Computed values

We ran GGA-PBE on a (010)-oriented ordered CGe₀.₅Si₂.₅ surface [Cm, No. 8] (7.1 Å thick film) and found that its mean NN distance is 1.893 angstrom, its distance between the top and bottom atomic planes of the slab is 5.962 angstrom and its min. internuclear distance is 1.536 angstrom.

When a (112̄0)-oriented ordered GaP₀.₂As₀.₈ surface [R3m, No. 160] (7.9 Å thick film) is calculated with WC, the calculated minimum vertical band gap is 1.585 eV. As measured, GaP0.2As0.8 (alloy, F-43m) has a band gap of 1.67 eV (polycrystal, 1e+17 carriers per cm³, 300 K, direct, electroreflectance).

We ran GGA-PBEsol on a neutral Ti interstitial in ZrTiO4 [Pmc21] (24-atom cell) and found that its total spin magnetic moment of the cell is 2 Bohr magnetons and its maximum atom-resolved spin moment is 0.631 Bohr magnetons.

When a (100)-oriented PtNiGe surface [Pmmn, No. 59] (4.2 Å thick film) is calculated with PET-OMat-S (machine-learned potential), the E_surf is 1.20 J m⁻².

We ran GGA-PBEsol on Na6SbBi [P-6m2] and found that its ΔHf is -0.40 eV atom⁻¹.

We ran GGA-PBEsol on a (0001)-oriented Cu₃Sn surface [P6₃/mmc, No. 194] (6.3 Å thick film) and found that its E_surf is 1.17 J m⁻².

We ran HSE06@PBE on InAlS₃ [R3̄, No. 148] and found that its calculated energy band gap is 2.17 eV.

When a neutral Nb-site vacancy (VNb) in NbPS [Immm, No. 71] (calculated in a cell of 30 atoms) is calculated with r²SCAN, the average DOS within approximately ±0.4 eV of the Fermi level is 0.259 states/eV per atom.